First-principles data

Q: What does r2SCAN+SOC give for the (100) facet of Au₂Ag₂SnBi (space group I4mm) (film 4.1 angstroms in thickness)?
A: The calculated band gap is 0.00 eV.

Q: What does HSE06 hybrid DFT give for Sc6Ag5Sn (space group Immm)?
A: The calculated band gap is 0.00 eV.

Q: What does GGA-PBEsol give for the (10-10) facet of TiPdSi (space group P-62m) (film 9.2 angstroms in thickness)?
A: The calculated band gap is 0.00 eV.

Q: What does HSE06 hybrid DFT give for Ge₄Sn₂STe₅ (space group Cm) (remark: doubtful: the cells may differ in a second way, such as a distortion that only some of them made, so their differences needn't come from the stated change)?
A: The calculated band gap is 0.46 eV.

Q: What does HSE06 hybrid DFT give for a (110)-oriented slab of SrSiAs₂ (approximately 10 Å thick, indexed in the unit cell of the ordered structure)?
A: The calculated band gap is 1.70 eV.

Task: estimate the r2SCAN-L result for Y₃AsS₂ (space group P-3m1).
Answer: calculated band gap 0.00 eV

Q: What does r2SCAN meta-GGA give for the (11-20) facet of Hf₂TiNbN₄ (space group R3m) (film 7.8 angstroms in thickness)?
A: The calculated band gap is 0.00 eV.

Task: estimate the HSE06 hybrid DFT result for the (11-20) surface of BeHgS2 (space group R3m) (5.6 Å film).
Answer: calculated band gap 2.71 eV

Q: What does DFT-LDA give for the (010) facet of Ag₂MnCr₂S₆ (space group C2/m) (film 10.2 angstroms in thickness) (remark: doubtful: the gap is so narrow that the bands may be crossed or inverted)?
A: The calculated band gap is 0.11 eV.

Q: What does HISS give for the (010) facet of Cs₂AgCl₇ (space group I4/mmm) (film 11.3 angstroms in thickness)?
A: The calculated band gap is 2.19 eV.

Task: estimate the DFT-LDA result for a (001)-oriented slab of Au₄Ag₃In₂ (thickness ≈ 8 Å, indices referred to the ordered cell, Cu substituted for the outermost Ag).
Answer: calculated band gap 0.00 eV

Task: estimate the HSE06 hybrid DFT result for the (100) facet of CaRuCoAs₂ (space group I-4m2) (film 4.0 angstroms in thickness).
Answer: calculated band gap 0.00 eV

Q: What does N12 give for CrCo₂Ge (space group Cmmm)?
A: The calculated band gap is 0.00 eV.

Q: What does HSE06 hybrid DFT give for the (100) facet of NaBH₃ (space group P-1) (film 14.3 angstroms in thickness) (remark: doubtful: a missing or small moment may come from starting with too little spin, or none)?
A: The calculated band gap is 0.00 eV.

Task: estimate the r2SCAN meta-GGA result for a (100)-oriented slab of Ti₂Al₃ (parent-cubic {110} orientation, thickness of about 8 Å, with replacement of the outermost aluminum by silicon).
Answer: calculated band gap 0.00 eV

Q: What does optB88-vdW give for the (110) facet of Ba₄Mg₅Y (space group P4/mmm) (film 5.8 angstroms in thickness)?
A: The calculated band gap is 0.00 eV.

Q: What does HSE06 hybrid DFT give for the (11-20) facet of CaYPt₄In₂ (space group P-6m2) (film 6.8 angstroms in thickness)?
A: The calculated band gap is 0.00 eV.

Q: What does HSE06 hybrid DFT give for a two-dimensional (2D) nanosheet of Ca₂MnI₆ (space group R-3) (2-layer slab)?
A: The calculated band gap is 4.20 eV.

Task: estimate the GGA-PBEsol result for the (001) facet of KNO₂ (potassium nitrite) (space group P2₁/c) (film 13.4 angstroms in thickness).
Answer: calculated band gap 2.42 eV

Task: estimate the HSE12 result for the (010) facet of Cs₂TlAs (space group Amm2) (film 5.6 angstroms in thickness).
Answer: calculated band gap 1.00 eV

Task: estimate the r2SCAN+SOC result for Hf₃MoRu₂ (space group P4/mmm).
Answer: calculated band gap 0.00 eV

Task: estimate the HISS result for Co₆Al₅Ga₃ (space group Pm).
Answer: calculated band gap 0.00 eV

Q: What does HISS give for Cs₂RbFeF₆ (space group Fm-3m)?
A: The calculated band gap is 6.47 eV.

Q: What does DFT-LDA give for the (10-10) facet of Y₃PdIn₂Al₃ (space group P-62m) (film 6.2 angstroms in thickness)?
A: The calculated band gap is 0.00 eV.

Q: What does HSEsol+SOC give for the (100) facet of FrCdP (space group P4/nmm) (film 20.2 angstroms in thickness)?
A: The calculated band gap is 0.64 eV.

Q: What does GGA-PBEsol give for the (110) surface of PdAu2Sn2Sb2 (space group C2/m) (11.8 Å film)?
A: The calculated band gap is 0.00 eV.

Task: estimate the HSE06 hybrid DFT result for the (10-10) facet of Zr₃NiCu₂Al₃ (space group P-62m) (film 5.6 angstroms in thickness).
Answer: calculated band gap 0.00 eV

Task: estimate the DFT-LDA result for the (110) facet of Ta₃In (space group P4/mmm) (film 4.8 angstroms in thickness).
Answer: calculated band gap 0.00 eV

Task: estimate the vdW-DF3-opt1 result for the (101) facet of Sc₅Ir₄In (space group P4/mmm) (film 9.2 angstroms in thickness).
Answer: calculated band gap 0.00 eV

Q: What does r2SCAN+rVV10 give for the (11-20) facet of NiPtBi₂ (space group P-3m1) (film 10.7 angstroms in thickness)?
A: The calculated band gap is 0.00 eV.

Task: estimate the r2SCAN meta-GGA result for the (100) facet of RuRh₄Pt₄ (space group I4/mmm) (film 8.2 angstroms in thickness).
Answer: calculated band gap 0.00 eV

Q: What does HSE06 hybrid DFT give for Al₂SbBi (space group I-42d)?
A: The calculated band gap is 1.22 eV.